* substitutional Pd at the Nb site 1.2 Å below the Si-terminated NbSi2(10-12) surface: rev-vdW-DF2 h_Pd above the clean-surface top atomic plane -1.41 Å, off-site relaxation distance of palladium 0.26 Å, Pd–Si NN distance 2.48 Å, Pd–Nb NN distance 3.03 Å, Pd Bader charge -0.68 e, greatest distance moved by a host atom 0.50 Å
* Pd in place of one Mo atom 2.4 Å below the Si-terminated Mo3Si(110) surface: rev-vdW-DF2 h_Pd above the clean-surface top atomic plane -2.40 Å, off-site relaxation distance of palladium 0.07 Å, Pd–Si NN distance 2.43 Å, Pd–Mo NN distance 2.58 Å, Pd Bader charge -0.71 e, greatest distance moved by a host atom 0.24 Å
* Mo(100) with one Mo atom 3.0 Å below the surface replaced by Pd: rev-vdW-DF2 h_Pd above the clean-surface top atomic plane -3.05 Å, off-site relaxation distance of palladium 0.03 Å, Pd–Mo NN distance 2.74 Å, Pd Bader charge -0.77 e, greatest distance moved by a host atom 0.21 Å
* single Pd-for-Mo substitution 1.7 Å deep in the Si-terminated (10-11) slab of hexagonal MoSi2: rev-vdW-DF2 h_Pd above the clean-surface top atomic plane -1.87 Å, off-site relaxation distance of palladium 0.21 Å, Pd–Si NN distance 2.50 Å, Pd Bader charge -0.63 e, greatest distance moved by a host atom 0.28 Å